transition state of the gas-phase protolysis Ir(EtCp)(CO)2 + HI → IrI(CO)2 + EtCpH, singlet path; EtCpH: 1-ethylcyclopentadiene
functional: ωB97X-D3(BJ)
Ir-C distance (breaking bond): 2.23 Å
Ir-C Mayer bond order (breaking bond): 1.71
H-I distance (breaking bond): 2.11 Å
H-I Mayer bond order (breaking bond): 0.44
Ir-I distance (forming bond): 3.76 Å
Ir-I Mayer bond order (forming bond): 0.11

intermediate of the gas-phase ligand exchange Ir(cod)Cp + AlH3 → IrH(cod) + AlH2Cp, singlet, with both the old and the new bonds; cod: 1,5-cyclooctadiene
functional: ωB97X-D3(BJ)
Ir-C distance (bond that the reaction breaks): 2.28 Å
Ir-C Mayer bond order (bond that the reaction breaks): 1.02
Al-H distance (bond that the reaction breaks): 1.85 Å
Al-H Mayer bond order (bond that the reaction breaks): 0.38
Ir-H distance (bond that the reaction forms): 1.68 Å
Ir-H Mayer bond order (bond that the reaction forms): 0.56